DFT results

Cu2Al2Te3S in C2, Co on Cu's site; r2SCAN+rVV10 with HSE06 band edges (remark: further charges may be stable); number of unpaired spins in charge state +1 3; number of unpaired spins in charge state 0 2
ZnInGaO4 in R3m, Ga-site As (As_{Ga}), in the growth regime where the defect forms most readily; r2SCAN with HSE06 band edges; formation energy (charge +2, Fermi level at VBM) -3.09 eV
BaAg2MgV2O8 in P-3, Mg-site Al (Al_{Mg}); r2SCAN with HSE06 band edges (remark: further charges may be stable); number of unpaired spins in charge state +1 0.00; number of unpaired spins in charge state 0 1
Sb0.25Bi0.75Te in P-3m1, random alloy; r2SCAN+rVV10; average volume per atom 34.4 Å3/atom
Ba2CaC6O6N6 in R-3, Ba-site K (K_{Ba}); r2SCAN with HSE06 band edges (remark: further charges may be stable); E_ZPL (electron capture, initial charge 0) 4.61 eV; Franck–Condon relaxation energy on electron trapping by the 0 charge state 1.19 eV; average phonon energy ⟨ħω⟩ for electron trapping at a defect of charge 0 109 meV; classical electron capture barrier for charge state 0 2.45 eV; PL peak position for radiative electron capture by the 0 charge state 3.42 eV; luminescence band width at 300 K for capture of an electron by the defect with charge 0 0.86 eV
LaZn2GaAl(011) surface in Imm2, terminated by Zn over Zn and Ga; DFT (r2SCAN); workfunction 4.23 eV
K2Pb3(CO3)3F2 in P63/mmc; r2SCAN+rVV10; E_exfol 37.6 meV/Å²; layer exfoliation energy (ΔE_exf) 48 meV/atom; ionization potential (IP) of the isolated layer 5.42 eV; monolayer electron affinity 1.53 eV
Mg2Ti3O8 in P63mc, Ti self-interstitial (Ti_{i}), in the growth regime where the defect forms most readily; r2SCAN with HSE06 band edges (remark: further charges may be stable); formation energy (charge +4, Fermi level at VBM) -15.04 eV; formation energy (charge +2, Fermi level at VBM) -6.96 eV